{"formula": "4H-SiC", "case": "pair made of an Al substitutional on Si and a Mg substitutional on Si, ground-state structure at each charge state q", "xc": "DD-r2SCAN", "remark": "the spin is unsure; not checked against measurements", "lowest diagonal component of the elastic dipole tensor in its principal axes, for charge state -1 and a Fermi level at the valence band edge (positive if it swells the crystal) [eV]": 13.1, "second-largest principal value of the elastic dipole tensor Pij at q = -1 with the Fermi level at the valence band edge (positive sign for expansion) [eV]": 16.8, "maximum principal elastic dipole, charge -1, EF − E_VBM = 0 (positive for expansion) [eV]": 19.6}
{"formula": "SiH3N(CH3)2(a) → N(CH3)2(a) + SiH3(a) on Si-terminated TaSi2(10-12) with 7.9 adsorbed CH3O per nm²", "case": "slab area 1.53 × 10⁻¹⁴ cm² per cell", "xc": "optB88-vdW//rev-vdW-DF2", "remark": "the same calculation in rev-vdW-DF2 missed its lab check on clean surfaces' barriers; the surface itself rearranges; the layer rearranges into a lower form than its reference; an adsorbed state may be short-lived; it may split as it lands; the layer has a lower arrangement that the search missed; counts from the reactant's rearranged layer; the top may be too high, as its layer is in a higher form than the reactant's; the search may have missed a lower arrangement of the layer; may include a further rebuilding of the surface; only an estimate, as no saddle converged", "activation barrier relative to the adsorbed reactant [eV]": 1.61}